Calculated properties

formula & symmetry & theory & result \\
\hline
AgPt$_4$Eu & F$\bar{4}$3m & r²SCAN & free-carrier plasma energy without interband screening 3.98 eV; quasi-static Q$_{LSPR}$ (−ε$_1$/ε$_2$) at 633 nm 0.54; total solar absorptance of an opaque surface 36 %; daylight transmittance of a 10 nm film 28 %; mean imaginary part of the interband dielectric function from 800 to 2500 nm 44 \\
Y3Ni2Sn3 & Cmcm & r²SCAN & free-carrier plasma energy without interband screening 2.58 eV; smallest eigenvalue of the unscreened plasma frequency tensor 2.09 eV; lowest plasmon energy 14.23 eV; total solar absorptance of an opaque surface 50 %; daylight transmittance of a 10 nm film 30 %; hyperbolic bandwidth 0.00 eV \\
BaRhPdSn2 & I-4m2 & r²SCAN & free-carrier plasma energy without interband screening 4.51 eV; smallest eigenvalue of the unscreened plasma frequency tensor 3.88 eV; lowest plasmon energy 11.20 eV; quasi-static Q$_{LSPR}$ (−ε$_1$/ε$_2$) at 633 nm 0.07; total solar absorptance of an opaque surface 46 %; daylight transmittance of a 10 nm film 41 % \\
NiMg$_2$Si$_2$ & C2/m & r²SCAN & free-carrier plasma energy without interband screening 4.79 eV; smallest eigenvalue of the unscreened plasma frequency tensor 3.89 eV; lowest plasmon energy 16.42 eV; total solar absorptance of an opaque surface 45 %; daylight transmittance of a 10 nm film 26 %; hyperbolic bandwidth 0.00 eV \\
Al$_3$CuMg$_2$ & P6$_3$/mmc & r²SCAN & free-carrier plasma energy without interband screening 5.84 eV; smallest eigenvalue of the unscreened plasma frequency tensor 4.25 eV; lowest plasmon energy 14.38 eV; quasi-static Q$_{LSPR}$ (−ε$_1$/ε$_2$) at 633 nm 0.72; total solar absorptance of an opaque surface 22 %; daylight transmittance of a 10 nm film 13 % \\
ZrNi4Ge2 & P42/mnm & r²SCAN & free-carrier plasma energy without interband screening 3.04 eV; smallest eigenvalue of the unscreened plasma frequency tensor 2.87 eV; lowest plasmon energy 18.27 eV; quasi-static Q$_{LSPR}$ (−ε$_1$/ε$_2$) at 633 nm 0.33; total solar absorptance of an opaque surface 40 %; daylight transmittance of a 10 nm film 30 % \\
AlPtFe & Cmcm & r²SCAN & free-carrier plasma energy without interband screening 5.47 eV; smallest eigenvalue of the unscreened plasma frequency tensor 3.91 eV; lowest plasmon energy 19.85 eV; quasi-static Q$_{LSPR}$ (−ε$_1$/ε$_2$) at 633 nm 0.39; total solar absorptance of an opaque surface 39 %; daylight transmittance of a 10 nm film 31 % \\
Rh$_3$Ta$_4$ & P6/mmm & r²SCAN & free-carrier plasma energy without interband screening 4.30 eV; smallest eigenvalue of the unscreened plasma frequency tensor 3.94 eV; lowest plasmon energy 18.42 eV; quasi-static Q$_{LSPR}$ (−ε$_1$/ε$_2$) at 633 nm 0.02; total solar absorptance of an opaque surface 36 %; daylight transmittance of a 10 nm film 13 % \\
Ca3Pd2Au & P4/mmm & r²SCAN & free-carrier plasma energy without interband screening 5.07 eV; smallest eigenvalue of the unscreened plasma frequency tensor 4.83 eV; lowest plasmon energy 10.56 eV; quasi-static Q$_{LSPR}$ (−ε$_1$/ε$_2$) at 633 nm 1.5; total solar absorptance of an opaque surface 31 %; daylight transmittance of a 10 nm film 49 % \\
LiRh2Be2 & P4/mbm & r²SCAN & free-carrier plasma energy without interband screening 4.63 eV; smallest eigenvalue of the unscreened plasma frequency tensor 4.35 eV; lowest plasmon energy 16.27 eV; quasi-static Q$_{LSPR}$ (−ε$_1$/ε$_2$) at 633 nm 0.02; total solar absorptance of an opaque surface 44 %; daylight transmittance of a 10 nm film 31 % \\
Bi$_2$SnY & P4/mmm & r2SCAN+rVV10 & free-carrier plasma energy without interband screening 6.28 eV; smallest eigenvalue of the unscreened plasma frequency tensor 5.17 eV; lowest plasmon energy 13.85 eV; quasi-static Q$_{LSPR}$ (−ε$_1$/ε$_2$) at 633 nm 0.41; total solar absorptance of an opaque surface 34 %; daylight transmittance of a 10 nm film 24 % \\
SnNiCoSc & F$\bar{4}$3m & r²SCAN & free-carrier plasma energy without interband screening 3.29 eV; lowest plasmon energy 14.62 eV; total solar absorptance of an opaque surface 52 %; daylight transmittance of a 10 nm film 24 %; mean imaginary part of the interband dielectric function from 800 to 2500 nm 10 \\
ZnCuNiLa & R3m & r²SCAN & free-carrier plasma energy without interband screening 4.61 eV; smallest eigenvalue of the unscreened plasma frequency tensor 3.31 eV; lowest plasmon energy 12.14 eV; quasi-static Q$_{LSPR}$ (−ε$_1$/ε$_2$) at 633 nm 0.38; total solar absorptance of an opaque surface 37 %; daylight transmittance of a 10 nm film 29 % \\
InCoYLa$_2$ & P4/mmm & r²SCAN & free-carrier plasma energy without interband screening 3.70 eV; smallest eigenvalue of the unscreened plasma frequency tensor 2.78 eV; lowest plasmon energy 11.32 eV; total solar absorptance of an opaque surface 43 %; daylight transmittance of a 10 nm film 28 %; hyperbolic bandwidth 0.00 eV \\
TiPd2Au & Pmmn & r²SCAN & free-carrier plasma energy without interband screening 4.03 eV; smallest eigenvalue of the unscreened plasma frequency tensor 3.12 eV; total solar absorptance of an opaque surface 43 %; daylight transmittance of a 10 nm film 18 %; hyperbolic bandwidth 0.00 eV; mean imaginary part of the interband dielectric function from 800 to 2500 nm 25 \\
Sr3Ni2Sn3 & C2/m & r²SCAN & free-carrier plasma energy without interband screening 3.04 eV; smallest eigenvalue of the unscreened plasma frequency tensor 2.05 eV; lowest plasmon energy 11.69 eV; quasi-static Q$_{LSPR}$ (−ε$_1$/ε$_2$) at 633 nm 0.45; total solar absorptance of an opaque surface 43 %; daylight transmittance of a 10 nm film 42 % \\
Au$_3$Zr$_2$ & I4/mmm & r²SCAN & free-carrier plasma energy without interband screening 2.76 eV; smallest eigenvalue of the unscreened plasma frequency tensor 1.94 eV; lowest plasmon energy 12.27 eV; total solar absorptance of an opaque surface 49 %; daylight transmittance of a 10 nm film 29 %; hyperbolic bandwidth 0.00 eV \\
V2MoRu & P4/mmm & r²SCAN & free-carrier plasma energy without interband screening 5.04 eV; smallest eigenvalue of the unscreened plasma frequency tensor 4.97 eV; lowest plasmon energy 11.12 eV; quasi-static Q$_{LSPR}$ (−ε$_1$/ε$_2$) at 633 nm 0.07; total solar absorptance of an opaque surface 34 %; daylight transmittance of a 10 nm film 12 % \\
Pd$_6$La$_2$P & R$\bar{3}$m & r²SCAN & free-carrier plasma energy without interband screening 3.54 eV; smallest eigenvalue of the unscreened plasma frequency tensor 3.20 eV; lowest plasmon energy 11.05 eV; total solar absorptance of an opaque surface 49 %; daylight transmittance of a 10 nm film 28 %; hyperbolic bandwidth 0.00 eV \\
BeZrGe & P6$_3$/mmc & r²SCAN & free-carrier plasma energy without interband screening 2.57 eV; lowest plasmon energy 17.97 eV; total solar absorptance of an opaque surface 46 %; daylight transmittance of a 10 nm film 24 %; hyperbolic bandwidth 0.00 eV; mean imaginary part of the interband dielectric function from 800 to 2500 nm 35 \\
Pt$_2$YLaSi$_2$ & P$\bar{3}$m1 & r²SCAN & free-carrier plasma energy without interband screening 4.76 eV; smallest eigenvalue of the unscreened plasma frequency tensor 3.03 eV; lowest plasmon energy 14.97 eV; quasi-static Q$_{LSPR}$ (−ε$_1$/ε$_2$) at 633 nm 0.77; total solar absorptance of an opaque surface 40 %; daylight transmittance of a 10 nm film 47 % \\
Au$_6$CaSb$_2$ & C2/m & r²SCAN & free-carrier plasma energy without interband screening 4.21 eV; smallest eigenvalue of the unscreened plasma frequency tensor 3.50 eV; lowest plasmon energy 11.04 eV; quasi-static Q$_{LSPR}$ (−ε$_1$/ε$_2$) at 633 nm 0.27; total solar absorptance of an opaque surface 39 %; daylight transmittance of a 10 nm film 24 % \\
Nb$_4$CuS$_8$ & P6$_3$/mmc & r²SCAN & free-carrier plasma energy without interband screening 1.80 eV; smallest eigenvalue of the unscreened plasma frequency tensor 1.13 eV; lowest plasmon energy 21.19 eV; total solar absorptance of an opaque surface 67 %; daylight transmittance of a 10 nm film 53 %; hyperbolic bandwidth 0.00 eV \\
SnCuNi$_2$ & Pmmn & r²SCAN & free-carrier plasma energy without interband screening 6.24 eV; smallest eigenvalue of the unscreened plasma frequency tensor 5.02 eV; lowest plasmon energy 15.04 eV; quasi-static Q$_{LSPR}$ (−ε$_1$/ε$_2$) at 633 nm 0.25; total solar absorptance of an opaque surface 40 %; daylight transmittance of a 10 nm film 35 % \\